Calculated properties

- Ga5PAs4 (I-4), Si substituting for Ga (next to 4 As), 1 in 15: DFT-LDA lattice constant a 8.831 angstrom, lattice constant c 5.564 angstrom, average distance from the dopant site to its 4 nearest neighbors 2.383 angstrom, change in cell volume per atom 0.590 %
- monoclinic Ni3Cu2Ag3Sn4 (P2/m, monoclinic): GGA-PBE average distance from Cu to its 12 nearest neighbors 2.854 angstrom
- (100) tetragonal Hf2Ni2Al surface (P4/mbm, tetragonal), 3.5 Å film: GGA-PBE density of states within about 0.2 eV of the Fermi energy 1.002 states/eV per atom
- tetragonal YRu2Si2 (I4/mmm, tetragonal), point defect La_Y, 1 in 5: GGA-PBEsol substitutional energy 0.3 eV
- In2GaAl2P5 (R3m): r²SCAN lattice constant a 3.988 angstrom, lattice constant c 48.97 angstrom, crystal density 3.753 g cm⁻³, avg. NN distance r_NN 2.398 angstrom, minimum atomic pair distance r_min 2.351 angstrom
- orthorhombic Ti3CN2 (Immm, orthorhombic), neutral point defect v_Ti (site 1 of 2), 30-atom cell, from the pure elements: SevenNet-l3i5 (machine-learned potential) defect formation energy 4.9 eV
- monoclinic TaWGe2Si2 (C2/m, monoclinic): GGA-PBE cell volume per atom 15 Å³ per atom
- InGa2Al3N6 (P3m1), Ge substituting for Ga (site 1 of 2), 1 in 6: DFT-LDA calculated widest DOS gap near the Fermi level E_F 0.480 eV, calculated occupied-unoccupied gap 0.000 eV
- fluorite-type PtSn2 (Fm-3m, cubic): GGA-PBE density of states within about 0.2 eV of the Fermi energy 0.364 states/eV per atom, mean Fermi speed 8.853 10⁵ m/s
- (100) tetragonal CuAuSn surface (I4/mmm, tetragonal), 8.1 Å film: revPBE (remark: doubtful: the k-mesh, or the interpolation on it, may be too coarse) density of states within about 0.2 eV of the Fermi energy 0.319 states/eV per atom
- B20 CoSi (P213), (001) surface, 6.6 Å film: PET-OMAD-S (machine-learned potential) E_surf 2.2 J/m²
- HfZrSe2Te2 (P2/m), sheet, 1 layer: r²SCAN work function Φ 5.0 eV
- hexagonal GeSi3 (P-6m2, hexagonal), point defect P_Si (site 3 of 3), 16.7% P: LAK (remark: doubtful) total spin moment per cell 0.171 Bohr magnetons, largest local magnetic moment (spin contribution) 0.033 Bohr magnetons
- monoclinic tantalum pentoxide (Cm, monoclinic), neutral point defect Ta_i, 42-atom cell, Ta-rich: r2SCAN+rVV10 (remark: doubtful: it includes the strain energy of another functional's geometry) defect formation energy 2.2 eV
- trigonal B6N3AsP2 (P31m, trigonal): MACE-MPA-0 (machine-learned potential) Voigt–Reuss–Hill shear modulus 91.81 GPa, Hill-averaged Young's modulus 238.9 GPa, highest Gamma-point phonon wavenumber of the calculated cell 789.8 cm^-1, mixing energy relative to B2NP and B2NAs in the P3m1 structure -1.297 meV per atom, Hill-averaged Poisson ratio 0.301, empirical Vickers hardness estimate 13.86 GPa
- WNbS4, freestanding sheet: DFT-LDA density of states within about 0.4 eV of the Fermi energy 0.440 states/eV per atom